Calculated properties

Q: What does HSE06@PBE give for a (001)-oriented BiSeCl surface [Pnma, no. 62] (film 15.6 angstroms in thickness)?
A: The theoretical smallest direct gap is 2.389 eV.

Q: What does MACE-MPA-0 (machine-learned potential) give for Se at the Bi position (SeBi) in half-Heusler YNiBi (site fraction 1/8)?
A: The substitution energy is -0.03 eV.

Q: What does PBE give for a (001)-oriented W2MoSi6 surface [C222, no. 21] (film 19.9 angstroms in thickness)?
A: The work function is 4.24 eV.

Task: estimate the PET-OMat-S (machine-learned potential) result for a neutral In-site vacancy (VIn) in Y2ScInN4 [R3m, no. 160] (32-atom cell, μ_i = μ_i(pure element)).
Answer: formation energy 4.70 eV

Task: estimate the mBJ result for Au at the Cd position (AuCd) in wurtzite CdS (site fraction 1/18).
Answer: net spin moment of the cell 1 μB and largest spin moment on one atom 0.317 μB

Q: What does PBE give for TaNbRu2 [P4/mmm, no. 123]?
A: The volume is 16.1 Å³/atom.

Task: estimate the LDA result for a neutral N interstitial in rock-salt NbC [Fm-3m] (54-atom cell, C-rich) (remark: doubtful: it includes the strain energy of another functional's geometry).
Answer: formation energy 2.13 eV

Task: estimate the r2SCAN+rVV10 result for a neutral interstitial C atom (C_i) in beta-TiCl3 [P6_3/mcm, no. 193] (cell size N_atoms = 24).
Answer: density of states within about 0.4 eV of the Fermi level 0.281 states/eV per atom, net spin moment of the cell 0.000 μB and largest spin moment on one atom 0.002 μB